Simulation summary

At the r2SCAN+rVV10 level, RhI2Br [C2/m] shows a d$_{NN}$(Rh–Br) of 2.53 Å and a d$_{NN}$(Rh–I) of 2.64 Å.
According to r2SCAN+U, MgMn$_2$V$_4$O$_{12}$ [#5] has a d$_{NN}$(V–O) of 1.65 Å, a d$_{NN}$(Mn–O) of 2.03 Å and a d$_{NN}$(Mg–O) of 2.07 Å.
At the r2SCAN+rVV10 level, Na$_5$InBr$_6$ [#12] shows a d$_{NN}$(Na–Br) of 2.85 Å and a d$_{NN}$(In–Br) of 3.18 Å.
At the r2SCAN+rVV10 level, C$_5$H$_6$N$_6$ [#13] shows a d$_{NN}$(C–H) of 1.08 Å and a d$_{NN}$(C–N) of 1.32 Å.
According to DFT-r2SCAN, Heusler Co2MnGa [Fm-3m] has a d$_{NN}$(Co–Ga) of 2.46 Å and a d$_{NN}$(Co–Mn) of 2.46 Å.
According to DFT-r2SCAN, Sr$_4$Mg$_3$In [#123] has a d$_{NN}$(Sr–In) of 3.52 Å and a d$_{NN}$(Sr–Mg) of 3.62 Å.
At the DFT-r2SCAN level, Mg$_3$Pd$_3$Ga$_2$ [#63] shows a d$_{NN}$(Pd–Ga) of 2.51 Å and a d$_{NN}$(Mg–Pd) of 2.62 Å.
At the DFT-r2SCAN level, Ag$_5$Zn$_6$Al [#12] shows a d$_{NN}$(Ag–Ag) of 2.75 Å, a d$_{NN}$(Ag–Zn) of 2.76 Å and a d$_{NN}$(Zn–Al) of 2.76 Å.